| compound | space group | system | functional | remark | result |
|---|---|---|---|---|---|
| alpha-anhydrous cadmium sulfate | - | +1.5% biaxial strain in the (001) plane | PET-OMAD-S (machine-learned potential) | - | lowest zone-center optical phonon frequency (negative if imaginary) 63.59 1/cm |
| HgSeTeZn | P3m1, #156 | - | SevenNet-l3i5 (machine-learned potential) | - | lowest zone-center optical phonon frequency (negative if imaginary) 30.95 1/cm |
| Cu2Sb2Zr | P-3m1, #164 | - | PET-OMAD-S (machine-learned potential) | - | lowest zone-center optical phonon frequency (negative if imaginary) -77.16 1/cm |
| Li3Bi | Fm-3m | on the lattice of Li3Zn | MACE-MPA-0 (machine-learned potential) | - | lowest zone-center optical phonon frequency (negative if imaginary) 217.9 1/cm |
| GaIn3Sb4 | Cm, #8 | - | PET-OMat-S (machine-learned potential) | - | lowest zone-center optical phonon frequency (negative if imaginary) 24.96 1/cm |
| MoSeTe | P-3m1, #164 | +3% biaxial strain in the (0001) plane, other dimensions held | PBE+D3(BJ) | - | lowest zone-center optical phonon frequency (negative if imaginary) 26.09 1/cm |
| Hg3S2Se | P-3m1, #164 | - | MACE-MPA-0 (machine-learned potential) | - | lowest zone-center optical phonon frequency (negative if imaginary) -112.7 1/cm |
| Sn5C3 | P-43m | - | MACE-MPA-0 (machine-learned potential) | - | lowest zone-center optical phonon frequency (negative if imaginary) 89.09 1/cm |
| rhombohedral CsGeCl3 | R3m | +0.75% uniaxial strain along [1-100] | DFT (PBE) | - | lowest zone-center optical phonon frequency (negative if imaginary) 25.46 1/cm |
| cubic rhenium(VI) oxide | - | +2% uniaxial strain along [001], other dimensions held | DFT (r2SCAN) | - | lowest zone-center optical phonon frequency (negative if imaginary) 280.4 1/cm |
| cubic perovskite CaSnO3 | Pm-3m | - | DFT (PBE) | - | lowest zone-center optical phonon frequency (negative if imaginary) -138.4 1/cm; direction-averaged optical dielectric constant 4.250 |
| Cu2Ru | Fm-3m, #225 | - | PET-OMat-S (machine-learned potential) | - | lowest zone-center optical phonon frequency (negative if imaginary) 164.7 1/cm |
| AlSbO2Se2 | Cmmm | - | PET-OMat-S (machine-learned potential) | - | lowest zone-center optical phonon frequency (negative if imaginary) -118.3 1/cm |
| BiCl6Cs2Li | P4/mmm, #123 | - | DFT (PBEsol) | doubtful | lowest zone-center optical phonon frequency (negative if imaginary) -41.50 1/cm |
| rutile tin(IV) oxide | P4_2/mnm, #136 | -0.8% biaxial strain in the (001) plane | DFT-LDA | - | lowest zone-center optical phonon frequency (negative if imaginary) 86.37 1/cm |
| Si7Sn | P-43m, #215 | +1% biaxial strain in the (001) plane, other dimensions held | AM05 | - | lowest zone-center optical phonon frequency (negative if imaginary) 94.27 1/cm |
| wurtzite aluminium arsenide | P6_3mc, #186 | - | SevenNet-l3i5+D3(BJ) (machine-learned potential) | - | lowest zone-center optical phonon frequency (negative if imaginary) 72.55 1/cm |
| GaLiMg6O8 | P4/mmm, #123 | - | DFT (PBE) | - | lowest zone-center optical phonon frequency (negative if imaginary) 136.7 1/cm; direction-averaged optical dielectric constant 3.434; orientationally averaged refractive index in the long-wavelength limit 1.853; Δn (n_e − n_o) -0.004 |
| hafnium zirconate (HfZrO4) | Cmmm, #65 | +2.25% shear strain between [100] and [010] | DFT (PBE) | - | lowest zone-center optical phonon frequency (negative if imaginary) 106.4 1/cm; direction-averaged optical dielectric constant 4.868; orientationally averaged refractive index in the long-wavelength limit 2.206 |
| 2H-tungsten(IV) selenide | - | - | rVV10 | - | lowest zone-center optical phonon frequency (negative if imaginary) 20.57 1/cm |
| vacancy-ordered double perovskite Cs2SnCl6 | Fm-3m | +1% biaxial strain in the (001) plane | DFT (PBEsol) | - | lowest zone-center optical phonon frequency (negative if imaginary) 48.32 1/cm |
| NbO4Ti | P-4m2, #115 | - | SevenNet-0 (machine-learned potential) | - | lowest zone-center optical phonon frequency (negative if imaginary) 48.38 1/cm |
| Al2AsSb | P3m1, #156 | -1% uniaxial strain along [1-100] | DFT-LDA | - | lowest zone-center optical phonon frequency (negative if imaginary) 39.78 1/cm |
| InN2Sc | R-3m, #166 | - | DFT (PBEsol) | - | lowest zone-center optical phonon frequency (negative if imaginary) 133.2 1/cm; direction-averaged optical dielectric constant 9.093 |
| HfMo2O8Zr | C222, #21 | - | CHGNet 0.3.0 (machine-learned potential) | - | lowest zone-center optical phonon frequency (negative if imaginary) 69.82 1/cm |
| MoReSe9W | P3m1, #156 | - | PET-MAD-S 1.6 (machine-learned potential) | - | lowest zone-center optical phonon frequency (negative if imaginary) -53.01 1/cm |
| O8TiWZr2 | Pm, #6 | - | SevenNet-l3i5 (machine-learned potential) | - | lowest zone-center optical phonon frequency (negative if imaginary) -200.0 1/cm |
| MgW | Cmmm, #65 | +0.75% biaxial strain in the (001) plane | DFT (PBEsol) | - | lowest zone-center optical phonon frequency (negative if imaginary) 109.2 1/cm |
| CaCN2 | R-3m | +0.5% biaxial strain in the (0001) plane | DFT (PBEsol) | - | lowest zone-center optical phonon frequency (negative if imaginary) 247.1 1/cm; direction-averaged optical dielectric constant 3.433; orientationally averaged refractive index in the long-wavelength limit 1.853 |
| AgFOSr | P4/nmm, #129 | at 4 GPa | DFT (PBE) | - | lowest zone-center optical phonon frequency (negative if imaginary) -151.4 1/cm |
| cubic zirconium(III) nitride | - | +3% biaxial strain in the (110) plane | DFT (PBEsol) | - | lowest zone-center optical phonon frequency (negative if imaginary) 418.0 1/cm |
| In4GaAlN6 | P3m1 | - | GFN1-xTB (tight binding) | - | lowest zone-center optical phonon frequency (negative if imaginary) 35.55 1/cm |